{"formula": "HfSiC₂", "sg": "Pmc2₁, #26", "xc": "PET-OMAD-S (machine-learned potential)", "remark": "without LO-TO splitting", "highest-frequency Γ mode without LO–TO splitting [cm⁻¹]": 851}